DFT results

| Crystal | System | Functional | Remark | Result |
|---|---|---|---|---|
| amorphous In-Ga-Zn oxide (In:Ga:Zn = 1:3:2) | Zn atom (bonded to 4 O; 3.18 Å from the defect) at an O vacancy with one H 2.1 Å away (charge -1; as H on metal; the missing O was bonded to 1 In, 1 Ga and 1 Zn; the metals nearest to the vacant site are Zn at 1.5 Å, Ga at 1.6 Å, In at 2.4 Å, Ga at 3.1 Å and Zn at 3.3 Å) | HSE06 on r2SCAN geometries | such values missed their lab check; a learned potential made the glass; the structure isn't a minimum in HSE06; metals trap two of the electrons, and in HSE06 such forms are almost never as stable as charge +1 | quadrupole coupling C_Q of ⁶⁷Zn 20.4 MHz |
| interstitial O in amorphous Ga-Zn oxide (Ga:Zn = 1:2) | at a site where it rests at charge 0 as a peroxide ion, with O bonded to Ga at 1.97 Å, Zn at 2.29 Å, and O bonded to Zn at 2.05 Å, Ga at 2.11 Å, Zn at 2.21 Å | HSE06 (relaxed in HSE06) | a learned potential made the glass; not checked against measurements, and a related check on crystals missed; one site in one model | effective correlation energy U -0.67 eV |